HSE run on cubic VLiRb2F6 (space group Fm-3m, No. 225) finished: calculated smallest direct gap = 3.68 eV
HSE run on CsKPdS2 (space group Imm2) finished: calculated smallest direct gap = 2.78 eV, calculated Eg^SOC = 2.15 eV
HSE run on C6H18Cl2N2O2 (space group P-1) finished: calculated smallest direct gap = 6.90 eV, calculated Eg^SOC = 6.84 eV
HSE run on hexagonal Tl3OBr (space group P6_3/mmc, No. 194) finished: calculated smallest direct gap = 1.84 eV, calculated Eg^SOC = 1.64 eV, calculated direct band gap with SOC = 1.64 eV
HSE run on trigonal Mn2CaBa4O9 (space group P321, No. 150) finished: calculated smallest direct gap = 4.12 eV
HSE run on triclinic HoPSe2S2 (space group P-1, No. 2) (remark: 4f levels left out) finished: calculated smallest direct gap = 2.71 eV
HSE run on monoclinic Ca4SbAsI2 (space group P2/m, No. 10) finished: calculated smallest direct gap = 1.73 eV, calculated Eg^SOC = 1.62 eV, calculated direct band gap with SOC = 1.64 eV
HSE run on tetragonal Ni4Hf3As4 (space group I-42m, No. 121) finished: calculated smallest direct gap = 1.18 eV, calculated Eg^SOC = 0.76 eV, calculated direct band gap with SOC = 1.14 eV
HSE run on NaBiCr2O8 (space group I-4m2) finished: calculated smallest direct gap = 3.72 eV, calculated Eg^SOC = 3.39 eV, calculated direct band gap with SOC = 3.58 eV
HSE run on monoclinic ZnH2S2O8 (space group P2_1/c, No. 14) finished: calculated smallest direct gap = 7.12 eV, calculated Eg^SOC = 7.12 eV
HSE run on monoclinic Np2K3RbSe6 (space group C2/m, No. 12) finished: calculated smallest direct gap = 1.76 eV
r2SCAN+rVV10 run on hydrochlorothiazide form I (C7H8ClN3O4S2) finished: calculated smallest direct gap = 3.50 eV
r2SCAN+rVV10 run on GaPSe2S2 (space group P222) finished: calculated smallest direct gap = 2.11 eV
r2SCAN+rVV10 run on FrBrCl (space group I4/mmm) finished: calculated smallest direct gap = 2.65 eV, calculated Eg^SOC = 2.62 eV, calculated direct band gap with SOC = 2.62 eV
r²SCAN run on monoclinic Al2Ag2GeO6 (space group C2/m, No. 12) finished: calculated smallest direct gap = 2.02 eV
HSE run on triclinic V2CrO6 (space group P-1, No. 2) finished: calculated smallest direct gap = 2.52 eV
HSE run on monoclinic Cm2(CN2)3 (space group C2/m, No. 12) finished: calculated smallest direct gap = 3.86 eV, calculated Eg^SOC = 3.64 eV
r²SCAN run on monoclinic Li2NaSb3S6 (space group C2/m, No. 12) finished: calculated smallest direct gap = 1.29 eV, calculated Eg^SOC = 1.09 eV
HSE run on RbBeF3 (space group P212121) finished: calculated smallest direct gap = 9.12 eV, calculated Eg^SOC = 9.10 eV
HSE run on tetragonal Fe2La2SrO7 (space group I4mm, No. 107) finished: calculated smallest direct gap = 3.70 eV
HSE run on K2NaCeCl6 (space group P21/c) finished: calculated smallest direct gap = 4.86 eV
HSE run on orthorhombic Au2BaGeS4 (space group C222_1, No. 20) finished: calculated smallest direct gap = 2.00 eV, calculated Eg^SOC = 1.66 eV, calculated direct band gap with SOC = 1.92 eV
r²SCAN run on trigonal PaCrYO6 (space group P312, No. 149) finished: calculated smallest direct gap = 0.66 eV, calculated Eg^SOC = 0.35 eV
HSE run on monoclinic Au2MgHF11 (space group P2_1/c, No. 14) finished: calculated smallest direct gap = 4.09 eV, calculated Eg^SOC = 3.92 eV, calculated direct band gap with SOC = 3.92 eV